r2SCAN ΔSCF gives Rh substituting for Si in β-Si3N4 in P6_3/m (charge +1, atom: N with 2 Si at 1.75 to 1.76 Å and 1 Rh at 1.82 Å, 1.8 Å from the defect) (remark: such values missed their lab check; less sure, as charge may have moved towards the hole) a N 1s core-level shift relative to the same site in the perfect crystal of 1.08 eV, a ΔE_B(N 1s) relative to the perfect-crystal N site average of 0.78 eV and a final-state relaxation contribution to the N 1s BE shift from the perfect-lattice value at the same site of -1.23 eV. r2SCAN ΔSCF on r2SCAN+rVV10 geometries gives an N atom (in C9H17HfN2; bonded to 2 C and Hf; accepting an H bond from O; one of 2 alike) of the adsorbed product of the step O-H* + HfCp(NMe2)3 → O-Hf(C5H5)(NMe2)2* + HNMe2 on low-cristobalite SiO2 (101) facet terminated by single silanols at 4.9/nm² (adsorption density 0.61 nm⁻²) (remark: not checked against measurements; the product may have lower forms) a N 1s core-level shift (CLS) from the N site with 2 C and one Hf as bonded neighbors in gas-phase Hf(C5H5)(NMe2)3 of 0.53 eV, an initial-state shift ΔE_init(N 1s) relative to N bonded to 2 C and Hf in a free CpHf(NMe2)3 molecule of 1.01 eV and an electronic relaxation component of the N 1s core-electron binding energy (CEBE) shift from N coordinated by 2 C and one Hf in gas-phase (C5H5)Hf[N(CH3)2]3 of -0.48 eV. PBEsol ΔSCF on HSE06 geometries predicts that an N atom (bonded to 1 N at 1.61 Å and 2 Si at 1.69 to 1.78 Å; 0.0 Å from the defect's centre; 3.5 Å into the amorphous Si3N4 from the interface at the metal face (0001) of Al0.25Ga0.75N) at an N dangling bond (backed by two Si) (charge +1; 3.5 Å into the amorphous Si3N4 from the interface at the metal face (0001) of Al0.25Ga0.75N) in a stack of Si3N4 on the polar faces of Al0.25Ga0.75N (remark: atoms' shifts narrowly missed their lab check; one small model of the interface) has an E_B(N 1s, with defect) − E_B(N 1s, same atom without defect) of 1.13 eV, a N 1s core-level shift in the initial-state approximation, with respect to the same atom in the absence of the defect of 1.98 eV and a contribution of final-state screening to the nitrogen 1s XPS shift compared with the same atom without the defect of -0.85 eV. RPBE ΔSCF on r2SCAN+rVV10 geometries predicts that an N atom (in C11H22HfN3; bonded to 2 C and Hf, and to Ru of the surface) of reacted HfCp(NMe2)3 (split into C11H22HfN3 (on Al and Ru) and H (on Ru)) on bare RuAl(110) (coverage 1.00 per nm²) (remark: not checked against measurements; other products may be lower) has a N 1s core-level shift (CLS) referenced to N with 2 C and one Hf as bonded neighbors in the free CpHf(NMe2)3 molecule, corrected by adding the work function of the adsorbate-free surface of 0.22 eV. HSE06 ΔSCF gives an N atom (bonded to 3 Si at 1.74 to 1.78 Å; 2.9 Å from the defect's centre; 4.2 Å into the amorphous Si3N4 from the interface at the Ga face (0001) of GaN) at an N vacancy (charge 0; spin moment 1 μB; 5.1 Å into the amorphous Si3N4 from the interface at the Ga face (0001) of GaN) in a stack of Si3N4 on the polar faces of GaN (remark: atoms' shifts narrowly missed their lab check; one small model of the interface; the mean of any spin-split line; includes a wider rearrangement of the stack; atoms move off their sites; includes this model's interface dipole) a ΔBE(N 1s) vs. the interior average of defect-free GaN of 0.05 eV. r2SCAN ΔSCF on r2SCAN+rVV10 geometries predicts that an N atom (in C11H24HfN3; bonded to 2 C and Hf; N-C 1.43 to 1.44 Å, N-Hf 2.10 Å) of reacted HfCp(NMe2)3 (turned into C11H24HfN3 (with H from the slab, on O)) on ZrO2(-111) (monoclinic, hydroxylated, bridging OH at 4.5 nm⁻²) (adsorption density 0.75 nm⁻²) (remark: not checked against measurements; other products may be lower) has a N 1s core-level shift (CLS) from the N site with 2 C and one Hf as bonded neighbors in gas-phase Hf(C5H5)(NMe2)3 of -0.96 eV, an initial-state shift ΔE_init(N 1s) relative to N bonded to 2 C and Hf in a free CpHf(NMe2)3 molecule of -0.04 eV and an electronic relaxation component of the N 1s core-electron binding energy (CEBE) shift from N coordinated by 2 C and one Hf in gas-phase (C5H5)Hf[N(CH3)2]3 of -0.92 eV. PBEsol ΔSCF on r2SCAN+rVV10 geometries gives an N atom (in C6H18HfN3; bonded to 2 C and Hf; accepting an H bond from O; one of 3 alike) of the adsorbed product of the step O-H* + Hf(NMe2)4 → O-Hf(NMe2)3* + HNMe2 on GaAs(110) slab with each top Ga terminated by a single OH and each top As by a single H (adsorption density 0.74 nm⁻²) (remark: not checked against measurements; the surface is metastable, as it has a lower form; the product may have lower forms) a N 1s XPS chemical shift vs. N bonded to 2 C and one Hf in gaseous tetrakis(dimethylamido)hafnium of -0.58 eV. PBEsol ΔSCF on r2SCAN+rVV10 geometries gives an N atom (bonded to N and C, and to 2 Mo of the surface) of intact adsorbed benzotriazole on Mo(110)-(2×1)-O (θ = 1/2, 3-fold hollow sites) (adsorption density 0.89 nm⁻²) (remark: not checked against measurements) a core-level N 1s binding-energy shift (relative to N bonded to N and C in gaseous benzotriazole, after adding the adsorbate-free surface's work function) of -0.24 eV. PBEsol ΔSCF on r2SCAN+rVV10 geometries predicts that an N atom (in C8H25MoN4; bonded to 2 C and Mo; accepting an H bond from O) of reacted Mo(NMe2)4 (turned into C8H25MoN4 (with H from the slab, on O)) on amorphous Al2O3 bearing 7.2 OH groups per square nanometer (adsorption density 0.90 nm⁻²) (remark: not checked against measurements; one small patch, and a learned potential made the glass; the surface is metastable, as it has a lower form; other products may be lower) has a core-level N 1s binding-energy shift (relative to N bonded to 2 C and Mo in gaseous Mo(NMe2)4) of 0.36 eV. r2SCAN ΔSCF predicts that N on Ge's site next to Si on Ge's site in diamond-cubic Ge in Fd-3m (at the measured lattice, charge -1, atom: N with 1 Si at 1.77 Å and 2 Ge at 1.97 to 1.98 Å, part of the defect) (remark: such values missed their lab check; one k-point can split like atoms by about 0.3 eV) has a N 1s core-level shift with respect to N_Ge in the -1 charge state of 0.16 eV, an initial-state term of ΔE_B(N 1s) (reference: N on the Ge site, defect charge -1) of 0.02 eV and a final-state contribution to the N 1s core-level shift relative to N on the Ge site in charge state -1 of 0.14 eV. RPBE ΔSCF on r2SCAN+rVV10 geometries gives an N atom (bonded to 2 C and Sn, and to Ir of the surface; one of 2 alike) of intact adsorbed Sn(NMe2)4 on Ir(111), with a quarter layer of O in fcc hollows (2×2) (coverage 0.98 per nm²) (remark: not checked against measurements; partly dissociated, with a bond stretched by over 18%) a N 1s BE shift vs. N bonded to 2 C and Sn in Sn(NMe2)4(g) (WF of adsorbate-free surface added) of -0.20 eV. RPBE ΔSCF on r2SCAN+rVV10 geometries predicts that an N atom (in C4H12N2Sn; bonded to 2 C and Sn) of reacted Sn(NMe2)4 (split into C4H12N2Sn (on W) and 2 × C2H6N (on W)) on bare W(110) (coverage 0.88 per nm²) (remark: not checked against measurements; other products may be lower; the hole is probably overscreened in this small cell; a charge-transfer final state, so the main line may lie higher) has a N 1s BE shift vs. N bonded to 2 C and Sn in Sn(NMe2)4(g) (WF of adsorbate-free surface added) of -0.71 eV. HSE06 ΔSCF on r2SCAN geometries gives a defect pair of a Ga monovacancy and F substituting for N in wurtzite GaN in P6_3mc (charge -1, atom: N with 3 Ga at 1.85 to 1.86 Å, 2.1 Å from the defect) (remark: such values missed their lab check) a N 1s core-level shift relative to the perfect crystal of -1.93 eV. RPBE ΔSCF on r2SCAN+rVV10 geometries predicts that an N atom (bonded to 2 C and Si, and to Si of the surface) of intact adsorbed SiMe3(NMe2) on bare CoSi2(111), ending in a Si-Co-Si trilayer (coverage 0.91 per nm²) (remark: not checked against measurements) has a N 1s binding energy plus the adsorbate-free surface's work function, minus the 1s binding energy of N bonded to 2 C and one Si in gas-phase Me3SiNMe2 of 0.98 eV. PBEsol ΔSCF on r2SCAN+rVV10 geometries predicts that an N atom (in C8H25N4Zr; bonded to 2 C and Zr; one of 3 alike) of reacted Zr(NMe2)4 (turned into C8H25N4Zr (with H from the slab, on O)) on Si(100)-2×1 surface saturated with H–Si–Si–OH dimers, all oriented the same way within a row (adsorption density 0.85 nm⁻²) (remark: not checked against measurements; other products may be lower) has a N 1s core-level shift relative to N bonded to 2 C and Zr in gas-phase Zr(NMe2)4 of -0.51 eV. r2SCAN ΔSCF on r2SCAN+rVV10 geometries gives an N atom (bonded to 2 C and Si) of intact adsorbed SiH3(NiPr2) on amorphous HfO2 bearing 6.7 OH groups per square nanometer (adsorption density 0.84 nm⁻²) (remark: not checked against measurements; one small patch, and a learned potential made the glass) a N 1s BE shift from the gas-phase SiH3(NiPr2) value for N with bonds to 2 C and Si of -0.66 eV, an initial-state part of the N 1s shift (relative to N bonded to 2 C and Si in gaseous SiH3(NiPr2)) of 0.41 eV and a final-state (screening) part of the N 1s shift (relative to N bonded to 2 C and Si in gaseous SiH3(NiPr2)) of -1.07 eV. r2SCAN ΔSCF on r2SCAN+rVV10 geometries gives an N atom (bonded to H, C and N) of intact adsorbed 1,2,4-triazole on bare Cu(111) surface (adsorption density 1.14 nm⁻²) (remark: not checked against measurements) a core-level N 1s binding-energy shift (relative to N bonded to H, C and N in gaseous triazole, after adding the adsorbate-free surface's work function) of -1.38 eV, an initial-state part of the N 1s shift (relative to N bonded to H, C and N in gaseous triazole, after adding the adsorbate-free surface's work function) of 1.28 eV and a final-state (screening) part of the N 1s shift (relative to N bonded to H, C and N in gaseous triazole, after adding the adsorbate-free surface's work function) of -2.66 eV. PBEsol ΔSCF on r2SCAN+rVV10 geometries predicts that an N atom (bonded to 2 C and Si; one of 3 alike) of intact adsorbed SiH(NMe2)3 on Ru(0001)-p(2×2)-O (θ = 1/4, hcp sites) (adsorption density 0.99 nm⁻²) (remark: not checked against measurements; at best metastable, as a reacted form is lower) has a ΔBE(N 1s) vs. N bonded to 2 C and Si in SiH(NMe2)3(g) (adsorbate-free surface work function added) of 0.46 eV. r2SCAN ΔSCF on HSE06 geometries predicts that an N atom (bonded to 4 Si at 1.79 to 2.03 Å; 4.6 Å from the defect's centre; 3.0 Å into the amorphous Si3N4 from the interface) at an O vacancy (charge +2; 0.4 Å into the amorphous Si3N4 from the interface) in a stack of SiO2 on the Si3N4 substrate (remark: atoms' shifts narrowly missed their lab check; one small model of the interface) has a core-level shift (CLS) of N 1s from its mean binding energy inside the pristine (defect-free) amorphous Si3N4 of 2.17 eV. HSE06 ΔSCF on r2SCAN geometries gives P on Si's site next to interstitial N in 4H-SiC in P63mc (4H polytype, charge 0, on the Si site with 4 C at 1.89 to 1.90 Å, atom: N with 1 C at 1.42 Å, 1 P at 1.57 Å and 1 Si at 1.98 Å, part of the defect) (remark: such values missed their lab check) a N 1s core-level shift with respect to N_C in the +1 charge state of -1.93 eV. r2SCAN ΔSCF on r2SCAN+rVV10 geometries gives an N atom (in AlClH2N; bonded to 2 H and Al; accepting 2 H bonds from N, donating an H bond to N) of the adsorbed product of the step N-AlMeCl* + NH3 → N-AlCl(NH2)* + CH4 (earlier: AlMe2Cl monomer binds at N-H and loses Me as CH4) on AlN(10-10) slab with each top Al terminated by a single NH2 and each top N by a single H (adsorption density 1.08 nm⁻²) (remark: not checked against measurements; the product may have lower forms) a N 1s chemical shift referenced to the nitrogen atom bonded to 3 H in the free NH3 molecule of -3.67 eV, a ΔBE_initial(N 1s) vs. N bonded to 3 H in NH3(g) of -1.16 eV and a final-state contribution to the N 1s core-level shift relative to N bonded to 3 H in gas-phase NH3 of -2.51 eV. r2SCAN ΔSCF on HSE06 geometries predicts that an N atom (bonded to 3 Si at 1.72 to 1.75 Å; 0.0 Å from the defect's centre; 0.2 Å into the Si from the interface) at an N dangling bond (backed by two Si) (charge 0; spin moment 1 μB; 0.2 Å into the Si from the interface) in a stack of nitrided SiO2 film on the Si(110) substrate (remark: atoms' shifts narrowly missed their lab check; one small model of the interface; the mean of any spin-split line; the defect has rebonded away from its first site) has an E_B(N 1s, with defect) − E_B(N 1s, same atom without defect) of 0.03 eV. HSE06 ΔSCF predicts that an N atom (bonded to 3 Si at 1.73 to 1.77 Å; 4.1 Å into the amorphous Si4O5N2 from the interface) in a stack of Si4O5N2 on (001)-oriented Si (remark: atoms' shifts narrowly missed their lab check; one small model of the interface) has a N 1s binding energy shift relative to the average inside the amorphous Si4O5N2 of 0.32 eV. HSE06 ΔSCF gives an N atom (bonded to 3 Si at 1.74 to 1.76 Å; 5.9 Å from the defect's centre; 0.8 Å into the amorphous Si3N4 from the interface) at a Si vacancy with added 2 H (charge -1; spin moment 1 μB; 4.3 Å into the Si from the interface) in a stack of Si3N4 on (001)-oriented Si (remark: atoms' shifts narrowly missed their lab check; one small model of the interface; the mean of any spin-split line) an E_B(N 1s, with defect) − E_B(N 1s, same atom without defect) of -0.29 eV.